First-principles data

[BEEF-vdW on rev-vdW-DF2 geometries] bare anatase TiO2(101), ordered monolayer of the phosphonic acid C6H6F9O3P (R-PO(OH)2 → RPO3H* + H*, R = 1H,1H,2H,2H-perfluorohexyl, H* on a surface anion) (remark: not checked against measurements; a small difference, which magnifies errors): energy change per molecule added on taking the packing density from 2.07 to 2.58 per nm² (negative if energy is released) = -2.3 eV, energy change per molecule added on taking the packing density from 2.58 to 3.45 per nm² (negative if energy is released) = -2.5 eV
[r²SCAN on HSE06 geometries] m-ZrO2, Os at the Zr position (Os_{Zr}), charge -3, spin 1/2, about C1 symmetry, nucleus: Os with 4 O at 1.97 to 2.09 Å and 1 Zr at 2.64 Å, part of the defect and with the most spin (remark: transition-metal guests' couplings missed their lab check; this charge is never the stable one; the orbital term is left out, and may be large; the isotropic part lacks core polarization; in a test radical the isotropic part was over 25% off the all-electron value): Os-189 anisotropic HFCC b (A∥ = a + 2b) = -59.7 MHz
[HISS] alpha-quartz SiO2 (P3_221, no. 154), P–C defect pair (P_{Si}–C_{O}), net spin 2 μB at charge +1 and 1 μB at charge 0: mass-weighted atomic displacement between the relaxed +1 and 0 charge states = 1.80 amu^½ Å, maximum atomic displacement between charge states +1 and 0 = 0.22 Å
[r²SCAN+rVV10] Cl/diamond(100), coverage 11.9 Cl nm⁻², adsorbed on the clean 2×1 reconstruction with symmetric dimers, removal of one surface atom as CCl2(g), 1.01 nm² cell (remark: not checked against measurements; an upper bound; r2SCAN+rVV10's magnetism here may be an artefact): lowest removal energy found among the sites, with any ligands supplied by the surface = 5.19 eV
[DD-r²SCAN] alpha-Al2O3 (R-3c), Ca on Al's site next to Mg on Al's site, in its lowest form at each charge (remark: not checked against measurements): acceptor ionization energy (-/0) = 2.14 eV, ∂(ε(0/-1) − E_VBM)/∂P = -9 meV/GPa, ∂(E_CBM − ε(0/-1))/∂P = 59 meV/GPa
[transition-state theory on r²SCAN+rVV10] (001)-oriented silicon with a chemisorbed hydrogen adlayer (2×1 reconstruction), reaction Ga(CH3)3(g) + H* → Ga(CH3)2* + CH4(g) (exchange with a surface group; the two bonds swap partners) at a surface Ge atom next to Si, 2.36 nm² cell (remark: not checked against measurements): log10 of the reaction rate per free site (s⁻¹) from the gas phase at 1 Torr and 400 °C = -2.2, log10 of the reaction rate per free site (s⁻¹) from the gas phase at 1 Torr and 600 °C = -1.4, log10 of the reaction rate per free site (s⁻¹) from the gas phase at 1 Torr and 800 °C = -0.8, log10 of the reaction rate per free site (s⁻¹) from the gas phase at 1 Torr and 1000 °C = -0.4, log_10 k(400 °C) for barrier crossing by the adsorbed reactant (k in s⁻¹) = 5.9, log_10 k(600 °C) for barrier crossing by the adsorbed reactant (k in s⁻¹) = 7.3
[r²SCAN on HSE06 geometries] wurtzite ZnO, Ga–Ag defect pair (Ga_{Zn}–Ag_{Zn}), charge +1, spin 1/2, about C1 symmetry, nucleus: Ga with 4 O at 1.83 to 1.87 Å, part of the defect, 3.53 Å from the atom with the most spin: ⁶⁹Ga quadrupole coupling constant = -11.2 MHz, net unpaired spin inside the atomic Voronoi polyhedron = 0.000 electrons
[PBEsol on r²SCAN+rVV10 geometries] a free-standing (001) film of 6 cation layers cut from monoclinic (P21/c) ZrO2, 2×1 cell, bare, doped with 2 Lu for Zr and 1 O vacancy per 54 Å² cell, dopants in the second cation layer (remark: not checked against measurements; includes a move of the O vacancy to the surface): E_sol(Lu), bixbyite Lu2O3 consumed, monoclinic ZrO2 released = 0.092 eV per Lu, dopant-induced shift in the vacuum-level step ΔE_vac (dopant side minus far side) = -1.31 eV